Within r2SCAN with HSE06's shift, glassy barium germanium lanthanum oxide (Ge/(Ba+Ge+La) = 0.38, La/(Ba+Ge+La) = 0.23) (remark: a learned potential made the glass) is found to have a computed optical band gap (Tauc) of 5.15 eV and a RI at 633 nm of 1.856.

Within r²SCAN, glassy zirconium lanthanum barium oxide (La/(Zr+La+Ba) = 0.38, Ba/(Zr+La+Ba) = 0.08) (remark: a learned potential made the glass) is found to have a static dielectric constant of 23.1.

Within r²SCAN, amorphous Al50Si38La12 oxynitride with 11% N (remark: a learned potential made the glass) is found to have a computed Eg including tail states of 3.49 eV.

Within r²SCAN, glassy Cu-N-Si (39 at.% N and 10 at.% Si, balance Cu) (remark: a learned potential made the glass) is found to have a density ρ of 5.576 g cm⁻³, a mean coordination number ⟨r⟩ of 7.79, a bond length averaged over all bonds of 2.411 angstrom and a ΔE_form of 0.121 eV atom⁻¹.

Within r2SCAN with HSE06's shift, glassy Te-Ge-Ga (18 at.% Ge and 5 at.% Ga, balance Te) (remark: a learned potential made the glass) is found to have a RI at 1550 nm of 4.499.

Within r2SCAN with HSE06's shift, amorphous In38Sn24Zn21Hf17 oxide (remark: a learned potential made the glass) is found to have a RI at 633 nm of 2.075.

Within r2SCAN+rVV10, amorphous Si79B21 oxide (remark: a learned potential made the glass) is found to have a density ρ of 2.194 g cm⁻³, a Young modulus of 52.7 GPa, an average cation coordination number of 3.77, a bond length averaged over all bonds of 1.578 angstrom and a ΔE_form of -2.88 eV atom⁻¹.

Within HSE06, glassy S-Ge-Se-Si-Sb (26 at.% Ge, 12.4 at.% Se, 7 at.% Si and 5 at.% Sb, balance S) (remark: a learned potential made the glass) is found to have a computed Eg excluding tail states of 2.76 eV.